First-principles data

Crystal	Space group	Case	Method	Remark	Result
monoclinic Ba₂ZrPbO₆	C2/m	-	r2SCAN	doubtful	directional harmonic mean hole mass ⟨1/m_h*⟩⁻¹ 1.937 m_0
LaFCl2	R3m	+1.5% uniaxial strain along [1-100], other dimensions held	PBEsol+D3	doubtful: it relaxed to a cell whose proportions differ from the given one's by over 8%	directional harmonic mean hole mass ⟨1/m_h*⟩⁻¹ 0.945 m_0; strain energy per atom 1.904 meV per atom; uniaxial stress (+ tensile, − compressive) 1.818 GPa
AgAlZrSe4	I-4	-	SCAN+rVV10	-	directional harmonic mean hole mass ⟨1/m_h*⟩⁻¹ 1.260 m_0
monoclinic MgCd₂Cl₆	C2/m	-	vdW-DF2	-	directional harmonic mean hole mass ⟨1/m_h*⟩⁻¹ 1.645 m_0